First-principles data

Q: What does r2SCAN molecular dynamics give for the recoil ejection of S from the surface of monolayer of MoS2, then modified (added O: 5.7 per nm²) (kick along the outward normal to the S atom, which has 2 S-Mo and 1 S-S bonds to the surface and lies 4.55 Å below the highest atom, 1.40 nm² cell at 0 K, one trajectory after a recoil of 6.802 eV)?
A: The E_kin,⊥ of the S atom at 96.85 fs is 1.02 eV, the E_kin,⊥ of the S atom at 117.7 fs is 0.98 eV and the E_kin,⊥ of the S atom at 138.7 fs is 0.94 eV.

Task: estimate the r2SCAN molecular dynamics result for the recoil ejection of S from the surface of copper (111) (clean starting surface, added sulfur coverage 9.1 nm⁻²) (kick along the outward normal to the S atom, which has 3 S-Cu bonds to the surface and is outermost, 0.66 nm² cell at 0 K, one trajectory after a recoil of 6.884 eV).
Answer: E_kin,⊥ of the S atom at 8.45 fs 5.93 eV, E_kin,⊥ of the S atom at 18.21 fs 3.90 eV, E_kin,⊥ of the S atom at 30.67 fs 2.14 eV, E_kin,⊥ of the S atom at 44.03 fs 1.27 eV, E_kin,⊥ of the S atom at 68.84 fs 0.57 eV and E_kin,⊥ of the S atom at 98.54 fs 0.31 eV